Task: estimate the r2SCAN meta-GGA result for CuSe$_2$O$_5$ (space group C2/c, monoclinic).
Answer: total magnetic moment per atom 0.00 Bohr magnetons per atom

Task: estimate the HSE06 hybrid DFT result for CsAuTe (space group Pmma, orthorhombic).
Answer: total magnetic moment per atom 0.00 Bohr magnetons per atom

Q: What does r2SCAN meta-GGA give for Li$_3$La$_3$Tl$_2$In (space group P-6, hexagonal)?
A: The total magnetic moment per atom is 0.00 Bohr magnetons per atom.

Task: estimate the r2SCAN meta-GGA result for Ba$_2$CuTcO$_5$ (space group Pmmm, orthorhombic).
Answer: total magnetic moment per atom 0.00 Bohr magnetons per atom

Q: What does r2SCAN meta-GGA give for Si (space group C2/m, monoclinic)?
A: The total magnetic moment per atom is 0.00 Bohr magnetons per atom.

Q: What does r²SCAN+U give for CrRu2O6 (space group P42/mnm)?
A: The total magnetic moment per atom is 0.00 Bohr magnetons per atom.

Q: What does r²SCAN+U give for K$_2$CoPdF$_6$ (space group R32, rhombohedral)?
A: The total magnetic moment per atom is 0.00 Bohr magnetons per atom.

Task: estimate the r2SCAN meta-GGA result for Ti$_4$RhCd (space group P4/mmm, tetragonal).
Answer: total magnetic moment per atom 0.00 Bohr magnetons per atom

Q: What does DFT (PBE) give for PbCuF$_6$ (space group P-1, triclinic)?
A: The total magnetic moment per atom is 0.12 Bohr magnetons per atom.

Task: estimate the r²SCAN+rVV10 result for MgMoTeO$_6$ (space group P2$_1$2$_1$2, orthorhombic).
Answer: total magnetic moment per atom 0.00 Bohr magnetons per atom

Q: What does r2SCAN meta-GGA give for CaAu4Cd2 (space group I4/mmm)?
A: The total magnetic moment per atom is 0.00 Bohr magnetons per atom.

Task: estimate the r²SCAN+rVV10 result for K2Pb2Se3 (space group C2/c).
Answer: total magnetic moment per atom 0.00 Bohr magnetons per atom

Q: What does r²SCAN+U give for NaSrTiOsO6 (space group C2/m)?
A: The total magnetic moment per atom is 0.00 Bohr magnetons per atom.

Task: estimate the r2SCAN meta-GGA result for Rb2MgMnH6 (space group P-3m1).
Answer: total magnetic moment per atom 0.00 Bohr magnetons per atom

Q: What does r2SCAN meta-GGA give for NiPd$_2$Te$_2$ (space group P-4m2, tetragonal)?
A: The total magnetic moment per atom is 0.00 Bohr magnetons per atom.

Q: What does r2SCAN meta-GGA give for Co$_3$Ni$_2$Be$_4$B (space group P4/mmm, tetragonal)?
A: The total magnetic moment per atom is 0.00 Bohr magnetons per atom.

Q: What does r2SCAN meta-GGA give for Th2O2NH (space group P-4m2)?
A: The total magnetic moment per atom is 0.00 Bohr magnetons per atom.

Q: What does r²SCAN+rVV10 give for NiZr$_2$S$_4$ (space group R-3m, rhombohedral)?
A: The total magnetic moment per atom is 0.00 Bohr magnetons per atom.

Task: estimate the DFT (PBE) result for TmAu$_2$ (space group I4/mmm, tetragonal) (remark: 4f moments left out).
Answer: total magnetic moment per atom 0.00 Bohr magnetons per atom

Q: What does r2SCAN meta-GGA give for calcium ferrite-type SrSc$_2$O$_4$?
A: The total magnetic moment per atom is 0.00 Bohr magnetons per atom.

Q: What does r2SCAN meta-GGA give for CuFe$_2$O$_4$ (space group R3m, rhombohedral) (remark: the magnetic order is undecided)?
A: The total magnetic moment per atom is 0.00 Bohr magnetons per atom.
In experiments on CuFe2O4 (inverse spinel, Fd-3m), the saturation moment per atom is 0.186 μB.

Task: estimate the r²SCANh result for Li2PtH4 (space group I4/mmm).
Answer: total magnetic moment per atom 0.00 Bohr magnetons per atom

Q: What does DFT (PBE) give for BaZn2Ge2 (space group I4/mmm)?
A: The total magnetic moment per atom is 0.00 Bohr magnetons per atom.

Task: estimate the r2SCAN meta-GGA result for Cd4MnS5 (space group R3m).
Answer: total magnetic moment per atom 0.00 Bohr magnetons per atom

Task: estimate the HSE06 hybrid DFT result for Cs2AgBiCl6 double perovskite (space group Fm-3m).
Answer: total magnetic moment per atom 0.00 Bohr magnetons per atom

Task: estimate the r²SCAN+rVV10 result for KLiPtTe$_2$ (space group P2$_1$/m, monoclinic).
Answer: total magnetic moment per atom 0.00 Bohr magnetons per atom

Q: What does r2SCAN meta-GGA give for CuAu-type CuGaS$_2$?
A: The total magnetic moment per atom is 0.00 Bohr magnetons per atom.

Task: estimate the DFT (PBE) result for Li$_2$CoF$_4$ (space group Cmmm, orthorhombic).
Answer: total magnetic moment per atom 0.00 Bohr magnetons per atom

Task: estimate the r2SCAN meta-GGA result for Li$_2$B$_4$O$_7$ (space group C2, monoclinic).
Answer: total magnetic moment per atom 0.00 Bohr magnetons per atom

Task: estimate the DFT (PBE) result for TiHgB (space group Cmcm).
Answer: total magnetic moment per atom 0.00 Bohr magnetons per atom

Task: estimate the r²SCAN+rVV10 result for NbNCl2 (space group P21/m).
Answer: total magnetic moment per atom 0.00 Bohr magnetons per atom

Task: estimate the r2SCAN meta-GGA result for Li$_3$MgNi$_4$O$_8$ (space group R-3m, rhombohedral).
Answer: total magnetic moment per atom 0.31 Bohr magnetons per atom